At the GAM level, the IrCo5(010) surface (Cm, #8) (7.6 Å thick) shows a net magnetic moment of 1.69 μB per atom.
According to rMS-RPBEl, the Mg4Co(001) surface (C2/c, #15) (15.6 Å thick) has a net magnetic moment of 0.20 μB per atom.